GeSb2Te4 (R3m), W substituting for Sb (site 2 of 2), 1 in 8 by DFT-LDA (remark: doubtful: the moment doesn't fit the electron count, so bands are partly filled on this k-mesh) -> net spin magnetic moment per cell 2.869 Bohr magnetons, maximum spin magnetic moment on a single atom 1.671 Bohr magnetons
Hf2VC3 (I4/mmm), (110) surface, 4.5 Å film by rev-vdW-DF2 -> E$_{vac}$ − E$_{F}$ 3.56 eV
Ca3YPt4 (I4/mmm), neutral Y-on-Ca antisite (8-fold site), 32-atom cell, from the pure elements by hybrid DFT (HSE06) (remark: doubtful: it includes the strain energy of another functional's geometry) -> formation enthalpy -1.21 eV
orthorhombic SnCs$_{2}$Br$_{3}$ClI$_{2}$ (Fmm2) by M06-SX -> electron effective mass 0.38 mₑ